HgAlSbTe (Pmm2) was studied in HSE06 with spin-orbit coupling, where its linear spin-splitting coefficient at the conduction band minimum (HSE06) equals 0.97 eV Å, its HSE06-calculated overall uniaxial share of spin polarisation at the conduction band edge equals 89 %, its direct–fundamental bandgap difference ΔEg in HSE06 with SOC equals 0.00 eV, its HSE06 overall share of valence-band-edge spins along a single axis equals 89 %, its valley splitting energy at the top of the valence band with the HSE06 hybrid functional equals 0.000 meV and its Rashba contribution to the spin texture at the conduction band edge (HSE06) equals 18 %.